| crystal | symmetry | system | method | theoretical bandgap energy [eV] |
|---|---|---|---|---|
| CaO6Sc2Sn | R3, #146 | in the CaY2SnO6 lattice | HSE | 4.67 |
| Cl4RbSTa | C2, #5 | -2% equibiaxial strain in (010) | PBEsol+SOC | 2.24 |
| Cs2Mg2PAs | P4mm | - | HSE | 1.95 |
| Al3As4In2Sb | R3m, #160 | - | HSE | 1.07 |
| GeHf2Pt2Sn | R3m, #160 | - | HSE | 1.32 |
| Mg3BN3 | P4/mmm | -1.5% biaxial strain in the (001) plane | GGA-PBEsol | 0.33 |
| AuLaSe2 | Pnnm, #58 | -4.5% equibiaxial strain in (010) | optB88-vdW | 1.34 |
| CoNi3Si8 | Pm-3m, #221 | uniaxial [110] strain of -2.25%, laterally clamped | HISS | 0.00 |